cubic perovskite BaZrO3, +4.5% shear deformation between [110] and [001] by r²SCAN => energy difference ΔE with respect to the unstrained lattice 8.559 meV per atom, τ_shear 4.100 GPa
Ba2GaNbO6 [Fm-3m], (111)-plane biaxial strain: +3% by PBEsol => energy difference ΔE with respect to the unstrained lattice 23.93 meV per atom, direction-averaged in-plane stress σip (positive for tension) 9.440 GPa